Simulation summary

PBEsol predicts that the (110) facet of ScTiCo<sub>2</sub> (space group Fm-3m) (4.3 Å thick film) has a net magnetization of 0.00 μB per atom.